First-principles data

DFT (r2SCAN) run on YRh2In [P4/mmm] finished: number of electrons in occupied 5p states per In atom = 2.1, occupied In 5p band center relative to the Fermi level = -3.19 eV
DFT (r2SCAN) run on SrLaAg2 [Fm-3m] finished: number of electrons in occupied 5d states per La atom = 2.6, occupied La 5d band center relative to the Fermi level = -1.53 eV, number of electrons in occupied 4f states per La atom = 0.1, occupied La 4f band center relative to the Fermi level = -1.66 eV, number of electrons in occupied 4d states per Ag atom = 9.8, occupied Ag 4d band center relative to the Fermi level = -5.01 eV
DFT (r2SCAN) run on MnScInS3 [Cmcm] finished: number of electrons in occupied 3d states per Mn atom = 5.3, occupied Mn 3d band centre relative to the VBM = -3.21 eV, number of electrons in occupied 3d states per Sc atom = 1.6, number of electrons in occupied 5s states per In atom = 1.8, occupied In 5s band centre relative to the VBM = -3.49 eV, number of electrons in occupied 5p states per In atom = 1.0
DFT (r2SCAN) run on Mn2Cu4InSn [R-3m] finished: number of electrons in occupied 5p states per In atom = 3.1, occupied In 5p band center relative to the Fermi level = -3.61 eV, number of electrons in occupied 5s states per Sn atom = 1.5, occupied Sn 5s band center relative to the Fermi level = -8.55 eV, number of electrons in occupied 5p states per Sn atom = 3.6, occupied Sn 5p band center relative to the Fermi level = -4.10 eV
DFT (r2SCAN) run on Sc4AsSe2 [Cmcm] finished: number of electrons in occupied 3d states per Sc atom = 2.0, occupied Sc 3d band center relative to the Fermi level = -2.32 eV, number of electrons in occupied 4s states per As atom = 1.6, occupied As 4s band center relative to the Fermi level = -11.53 eV, number of electrons in occupied 4p states per As atom = 4.1, occupied As 4p band center relative to the Fermi level = -3.46 eV
DFT (r2SCAN) run on Sc12ZnIn3 [P4/mmm] finished: number of electrons in occupied 5p states per In atom = 2.9, occupied In 5p band center relative to the Fermi level = -1.89 eV
r2SCAN+U run on FeAsO4 [P3121] finished: number of electrons in occupied 3d states per Fe atom = 5.7, occupied Fe 3d band centre relative to the VBM = -5.03 eV, number of electrons in occupied 4s states per As atom = 0.5, occupied As 4s band centre relative to the VBM = -8.64 eV, number of electrons in occupied 4p states per As atom = 1.1, occupied As 4p band centre relative to the VBM = -4.58 eV
DFT (r2SCAN) run on Ti6NbZn [P4/mmm] finished: number of electrons in occupied 3d states per Ti atom = 3.0, occupied Ti 3d band center relative to the Fermi level = -1.22 eV, number of electrons in occupied 4d states per Nb atom = 4.6, occupied Nb 4d band center relative to the Fermi level = -1.56 eV, number of electrons in occupied 3d states per Zn atom = 9.9, occupied Zn 3d band center relative to the Fermi level = -7.02 eV
DFT (r2SCAN) run on AgZn3Ga [Cmcm] finished: number of electrons in occupied 4d states per Ag atom = 9.8, occupied Ag 4d band center relative to the Fermi level = -5.55 eV, number of electrons in occupied 3d states per Zn atom = 10, occupied Zn 3d band center relative to the Fermi level = -8.00 eV, number of electrons in occupied 4s states per Ga atom = 1.5, occupied Ga 4s band center relative to the Fermi level = -6.78 eV
DFT (r2SCAN) run on CaNiPtSi2 [I-4m2] finished: number of electrons in occupied 3d states per Ni atom = 8.9, occupied Ni 3d band center relative to the Fermi level = -2.17 eV, number of electrons in occupied 5d states per Pt atom = 9.0, occupied Pt 5d band center relative to the Fermi level = -4.62 eV, number of electrons in occupied 3p states per Si atom = 3.2, occupied Si 3p band center relative to the Fermi level = -3.87 eV
r2SCAN+rVV10 run on C5H9Cl4FeN2 [P21] finished: number of electrons in occupied 2p states per C atom = 2.9, occupied C 2p band centre relative to the VBM = -4.79 eV, number of electrons in occupied 3p states per Cl atom = 5.5, occupied Cl 3p band centre relative to the VBM = -1.57 eV
DFT (r2SCAN) run on ScNb2Pt9 [P4/mmm] finished: number of electrons in occupied 3d states per Sc atom = 1.8, occupied Sc 3d band center relative to the Fermi level = -3.93 eV, number of electrons in occupied 4d states per Nb atom = 4.1, occupied Nb 4d band center relative to the Fermi level = -4.30 eV, number of electrons in occupied 5d states per Pt atom = 8.9, occupied Pt 5d band center relative to the Fermi level = -4.34 eV
DFT (r2SCAN) run on Sc8Cu2Ag [C2/m] finished: number of electrons in occupied 3d states per Sc atom = 1.9, occupied Sc 3d band center relative to the Fermi level = -1.09 eV, number of electrons in occupied 3d states per Cu atom = 9.7, occupied Cu 3d band center relative to the Fermi level = -3.28 eV, number of electrons in occupied 4d states per Ag atom = 9.7, occupied Ag 4d band center relative to the Fermi level = -5.39 eV
r2SCAN+rVV10 run on C32H30N2O8 [P1] finished: number of electrons in occupied 2p states per N atom = 2.7, occupied N 2p band centre relative to the VBM = -7.07 eV
r2SCAN+U run on Tl2U3NpO12 [R-3m] finished: number of electrons in occupied 2p states per O atom = 4.5, occupied O 2p band centre relative to the VBM = -2.83 eV
r2SCAN+rVV10 run on K2Ag2NpTe4 [C2/m] finished: number of electrons in occupied 3p states per K atom = 6.0, occupied K 3p band centre relative to the VBM = -14.25 eV, number of electrons in occupied 4d states per Ag atom = 9.9, occupied Ag 4d band centre relative to the VBM = -4.15 eV, number of electrons in occupied 6d states per Np atom = 2.4, number of electrons in occupied 5f states per Np atom = 4.0
r2SCAN+rVV10 run on Cs3AgSn2Cl9 [P-3m1] finished: number of electrons in occupied 5p states per Cs atom = 6.0, occupied Cs 5p band center relative to the Fermi level = -8.38 eV, number of electrons in occupied 4d states per Ag atom = 9.8, occupied Ag 4d band center relative to the Fermi level = -3.28 eV, number of electrons in occupied 5s states per Sn atom = 1.7, occupied Sn 5s band center relative to the Fermi level = -5.77 eV
r2SCAN+U run on NiFe5(PO4)6 [P1] finished: number of electrons in occupied 3d states per Ni atom = 8.0, occupied Ni 3d band centre relative to the VBM = -3.46 eV, number of electrons in occupied 3d states per Fe atom = 5.6, occupied Fe 3d band centre relative to the VBM = -6.04 eV, number of electrons in occupied 3p states per P atom = 1.0, occupied P 3p band centre relative to the VBM = -5.20 eV
DFT (r2SCAN) run on TiCuAs2 [P4/nmm] finished: number of electrons in occupied 4p states per As atom = 3.7, occupied As 4p band center relative to the Fermi level = -4.49 eV
r2SCAN+rVV10 run on Ga2AlTe3 [C2/m] finished: number of electrons in occupied 4s states per Ga atom = 1.2, occupied Ga 4s band centre relative to the VBM = -6.35 eV, number of electrons in occupied 4p states per Ga atom = 1.9, number of electrons in occupied 3p states per Al atom = 1.9, number of electrons in occupied 5s states per Te atom = 1.7, occupied Te 5s band centre relative to the VBM = -11.10 eV
DFT (r2SCAN) run on NbON [C2/m] finished: number of electrons in occupied 4d states per Nb atom = 2.6, occupied Nb 4d band centre relative to the VBM = -3.65 eV, number of electrons in occupied 2p states per O atom = 4.8, occupied O 2p band centre relative to the VBM = -3.14 eV, number of electrons in occupied 2p states per N atom = 4.1, occupied N 2p band centre relative to the VBM = -2.18 eV
DFT (r2SCAN) run on Y3Mg4Cu2 [C2/m] finished: number of electrons in occupied 4d states per Y atom = 2.5, occupied Y 4d band center relative to the Fermi level = -1.46 eV, number of electrons in occupied 3d states per Cu atom = 9.7, occupied Cu 3d band center relative to the Fermi level = -3.39 eV
r2SCAN+U run on AcCrOsO6 [P312] finished: number of electrons in occupied 5d states per Os atom = 5.1, occupied Os 5d band center relative to the Fermi level = -5.30 eV, number of electrons in occupied 2p states per O atom = 4.8, occupied O 2p band center relative to the Fermi level = -4.08 eV
DFT (r2SCAN) run on Sr2CaPN [P4/mmm] finished: number of electrons in occupied 3p states per P atom = 4.9, occupied P 3p band centre relative to the VBM = -1.64 eV, number of electrons in occupied 2p states per N atom = 4.9, occupied N 2p band centre relative to the VBM = -1.42 eV
DFT (r2SCAN) run on RaZn2P2 [I4/mmm] finished: number of electrons in occupied 3d states per Zn atom = 10, occupied Zn 3d band centre relative to the VBM = -7.38 eV, number of electrons in occupied 3p states per P atom = 4.8, occupied P 3p band centre relative to the VBM = -2.67 eV
DFT (r2SCAN) run on Ti3Pd5 [P4/mmm] finished: number of electrons in occupied 3d states per Ti atom = 2.7, occupied Ti 3d band center relative to the Fermi level = -2.26 eV, number of electrons in occupied 4d states per Pd atom = 9.2, occupied Pd 4d band center relative to the Fermi level = -3.55 eV
r2SCAN+rVV10 run on SbN2Te2 [C2/m] finished: number of electrons in occupied 5s states per Te atom = 1.9, occupied Te 5s band center relative to the Fermi level = -10.67 eV, number of electrons in occupied 5p states per Te atom = 4.2, occupied Te 5p band center relative to the Fermi level = -2.07 eV
r2SCAN+U+rVV10 run on KCu2TeCl8 [P-1] finished: number of electrons in occupied 5p states per Te atom = 2.6, number of electrons in occupied 3p states per Cl atom = 5.5, occupied Cl 3p band centre relative to the VBM = -2.78 eV
r2SCAN+rVV10 run on SnBi [Imm2] finished: number of electrons in occupied 6p states per Bi atom = 3.1, occupied Bi 6p band center relative to the Fermi level = -2.88 eV
r2SCAN+U run on tundrite-(Ce) (Na2Ce2TiSiO6(CO3)2) finished: number of electrons in occupied 5d states per Ce atom = 1.1, occupied Ce 5d band centre relative to the VBM = -5.26 eV, number of electrons in occupied 4f states per Ce atom = 1.2, occupied Ce 4f band centre relative to the VBM = -0.27 eV, number of electrons in occupied 3d states per Ti atom = 1.9, occupied Ti 3d band centre relative to the VBM = -5.26 eV
r2SCAN+rVV10 run on C15H15N5O4 [P-1] finished: number of electrons in occupied 2p states per N atom = 3.0, occupied N 2p band centre relative to the VBM = -5.83 eV
r2SCAN+U+rVV10 run on RbVSbI6 [P312] finished: number of electrons in occupied 4p states per Rb atom = 6.0, occupied Rb 4p band centre relative to the VBM = -10.67 eV, number of electrons in occupied 3d states per V atom = 3.7, occupied V 3d band centre relative to the VBM = -0.83 eV, number of electrons in occupied 5s states per Sb atom = 2.0, occupied Sb 5s band centre relative to the VBM = -8.41 eV